DFT results

| Crystal | Symmetry | Theory | Remark | Result |
|---|---|---|---|---|
| Ge (110) with an AgAlO$_{2}$ (10$\bar{1}$0) overlayer | - | r2SCAN+rVV10 with HSE06 band edges | - | valence offset (film less substrate) -2.19 eV; conduction offset (film less substrate) 0.0126 eV |
| InGaSb$_{2}$ (112) [zincblende (110)] contacted by Pd$_{2}$B (010) | - | r2SCAN+rVV10 with HSE06 band edges | this method failed a lab check: a barrier's change between two metals on one substrate | electron barrier 0.0220 eV; hole barrier 0.0904 eV |
| Sr$_{2}$SnS$_{4}$ (100) with a Sb$_{2}$Te$_{3}$ (0001) overlayer | - | r2SCAN+rVV10 with HSE06 band edges | - | valence offset (film less substrate) 1.17 eV; conduction offset (film less substrate) -2.20 eV |
| SrS (100) with a Xe (100) overlayer | - | r2SCAN+rVV10 with HSE06 band edges | - | valence offset (film less substrate) -3.18 eV; conduction offset (film less substrate) 0.374 eV |
| CuGaS$_{2}$ (110) with a KHoS$_{2}$ (10$\bar{1}$1) overlayer | - | r2SCAN+rVV10 with HSE06 band edges | 4f levels left out | valence offset (film less substrate) -0.396 eV; conduction offset (film less substrate) 0.600 eV |
| Ru (0001) covered by TmIn$_{3}$ (100) | - | r2SCAN+rVV10 | - | work of separation 3.51 J/m²; shortest distance across 2.68 Å; contact potential -1.52 eV |
| Fm-3m SnTe(100) on I4/mmm CaO2(001) | - | r2SCAN+rVV10 with HSE06 band edges | - | valence offset (film less substrate) 1.09 eV; conduction offset (film less substrate) -3.77 eV |
| Si (100) with a Sr$_{2}$Sn (001) overlayer | - | r2SCAN+rVV10 with HSE06 band edges | - | valence offset (film less substrate) 0.634 eV; conduction offset (film less substrate) 0.0464 eV |
| Er on GaSb(001) | - | DFT (r2SCAN) | - | interface energy -2.34 J/m² |
| Bi$_{2}$MgO$_{6}$ (101) contacted by tetragonal MoO$_{2}$ (101) | - | r2SCAN+rVV10 with HSE06 band edges | this method failed a lab check: a barrier's change between two metals on one substrate | electron barrier -1.09 eV; hole barrier 2.16 eV |
| Ag$_{4}$Cd$_{3}$Sn | Pmma, No. 51 | DFT (r2SCAN) | - | work of adhesion to MgO(001) by r2SCAN 0.30 J/m²; wetting ratio with MgO(001) by r2SCAN 0.21 |
| ThO$_{2}$ (110) covered by ScPd$_{3}$ (110) | - | r2SCAN+rVV10 | this method failed a lab check: work of separation | work of separation 2.37 J/m² |
| Zr2GeTe | P63/mmc | DFT (r2SCAN) | - | energy of formation -1.01 eV/atom |
| TlBiS$_{2}$ (01$\bar{1}$2) covered by cubic PbTiO$_{3}$ (100) | - | r2SCAN+rVV10 | - | work of separation 0.864 J/m²; shortest distance across 2.47 Å; interface dipole -0.538 eV |
| TeO$_{2}$ (101) covered by YSi (111) | - | r2SCAN+rVV10 | - | shortest distance across 1.70 Å; interface dipole -0.638 eV |
| K$_{2}$S (111) covered by Cu (111) | - | r2SCAN+rVV10 | - | shortest distance across 3.13 Å; interface dipole 1.90 eV |